compound  symmetry  method  result  observed
MgSeTeZn  #160  r2SCAN and r2SCAN+rVV10  n (E ⊥ c) 2.441; refractive index for light polarized along the c axis 2.356  -
MgIn2TiO6  R3  r²SCAN  n (E ⊥ c) 2.160; refractive index for light polarized along the c axis 2.074  -
As2CO5  #1  r²SCAN  refractive index for light polarized at θ = 61° from z and φ = 168° from x 1.706; refractive index for light polarized at θ = 56° from z and φ = −80° from x 1.803; refractive index for light polarized at θ = 48° from z and φ = 48° from x 1.918  -
Li8N2Te  #109  r²SCAN  n (E ⊥ c) 2.343; refractive index for light polarized along the c axis 2.338  -
Ba2GeS5  Cm  r²SCAN  refractive index for light polarized at θ = 68° from z and φ = 0° from x 2.193; refractive index for light polarized at θ = 22° from z and φ = 180° from x 2.238; refractive index n_b (E ∥ b) 2.254  -
orthorhombic barium indate  -  r²SCAN  index of refraction for a-polarized light 2.094; refractive index n_b (E ∥ b) 2.017; refractive index for light polarized along the c axis 2.011  -
La2SrTe4  #122  r2SCAN and r2SCAN+rVV10  n (E ⊥ c) 3.055; refractive index for light polarized along the c axis 3.030  -
WO3  P212121  r²SCAN  index of refraction for a-polarized light 2.345; refractive index n_b (E ∥ b) 2.440; refractive index for light polarized along the c axis 2.140  WO3 (P21/c): refractive index = 2.3
GeS4Tl4  #9  r²SCAN  refractive index for light polarized at θ = 30° from z and φ = 180° from x 2.702; refractive index for light polarized at θ = 60° from z and φ = 0° from x 2.778; refractive index n_b (E ∥ b) 2.835  -
CaLaPTe  #160  r2SCAN and r2SCAN+rVV10  n (E ⊥ c) 2.927; refractive index for light polarized along the c axis 2.803  -
Se  C2221  r2SCAN and r2SCAN+rVV10  index of refraction for a-polarized light 2.758; refractive index n_b (E ∥ b) 2.535; refractive index for light polarized along the c axis 3.108  Se (P3121): refractive index = 3.3908 (single crystal, at 344 nm, along c); Se (trigonal, P3121): refractive index = 2.79 (single crystal, at 1060 nm, in the basal plane, 296 K)
Bi3S6Sb  #36  r²SCAN  index of refraction for a-polarized light 3.276; refractive index n_b (E ∥ b) 3.420; refractive index for light polarized along the c axis 3.620  -